## substrate-free ZrO₂ film with a thickness of 8 cation layers, cut parallel to the (011) plane of the polar Pca21 crystal, polar axis c, with 3 × (O replaced by 2 F) on each face per 38 Å² cell
r2SCAN+rVV10 results
remark: not checked against measurements
mean bond length of F bound to 2 cations inside the film: 2.17 Å
mean Bader charge on F with 2 cation neighbors, film interior: -0.80 e